Crystal  Space group  Case  Functional  Remark  Ideal shear strength (a later, higher peak of the true stress) [GPa]
Ge  Fd-3m  ordered alloy with Ti on 1 of 16 Ge sites, neutral Ge15Ti cell of symmetry F-43m, in shear on (111) along [11-2], other stresses relaxed  PBEsol  not checked against measurements; the structure may change to another form before the highest stress; the unstrained cell is only metastable, so the peak may mark the guest's rearrangement and not the crystal's failure; earlier instabilities weren't tested; the guest probably rearranges at a first, lower peak  3.36